DFT results

Task: estimate the r²SCAN result for BaPb2O3 (space group R-3m).
Answer: ΔE_f -1.6 eV atom⁻¹

Q: What does GGA-PBEsol give for trigonal Tb2CdTl3 (space group P3m1)?
A: The ΔE_f is -0.3 eV atom⁻¹.

Task: estimate the rev-vdW-DF2 result for tetragonal ScAsSe (space group P4/nmm).
Answer: ΔE_f -1.3 eV atom⁻¹

Task: estimate the r²SCAN result for monoclinic Ho2ZnTiO6 (space group P21/c).
Answer: ΔE_f -3.3 eV atom⁻¹

Q: What does r2SCAN+rVV10 give for rhombohedral Pb3Te2I2 (space group R-3m)?
A: The ΔE_f is -0.6 eV atom⁻¹.

Task: estimate the r2SCAN+rVV10 result for tetragonal YTl2O (space group P4/nmm).
Answer: ΔE_f -1.7 eV atom⁻¹

Task: estimate the vdW-DF-cx result for monoclinic RbLiSnO2 (space group C2/m).
Answer: ΔE_f -1.6 eV atom⁻¹

Task: estimate the HSE result for Li28Te17 (space group I-43m).
Answer: ΔE_f -1.0 eV atom⁻¹

Task: estimate the r²SCAN result for alpha-cristobalite SiO2 (space group P41212).
Answer: ΔE_f -3.0 eV atom⁻¹
As measured, it has a formation enthalpy of -216.9 kcal/mol (α-cristobalite, 298 K).

Task: estimate the GGA-PBEsol result for hexagonal PdTe (space group P63/mmc).
Answer: ΔE_f -0.3 eV atom⁻¹
When PdTe (kotulskite, P63/mmc) is measured, the formation enthalpy is -37.7 kJ/mol (298.15 K).

Q: What does r²SCAN give for tetragonal Ba4GeNI (space group I4mm)?
A: The ΔE_f is -0.9 eV atom⁻¹.

Q: What does r²SCAN give for orthorhombic PtGeS (space group Pmn21)?
A: The ΔE_f is -0.7 eV atom⁻¹.

Task: estimate the r²SCAN result for orthorhombic Li2PbSiO4 (space group Pmn21).
Answer: ΔE_f -2.3 eV atom⁻¹

Q: What does r²SCAN give for trigonal NaCd2SbTe (space group P-3m1)?
A: The ΔE_f is -0.5 eV atom⁻¹.

Q: What does r²SCAN give for LuY2BeB5 (space group Amm2)?
A: The ΔE_f is -0.5 eV atom⁻¹.

Q: What does HSE give for AgAuSe (space group Cmcm)?
A: The ΔE_f is -0.2 eV atom⁻¹.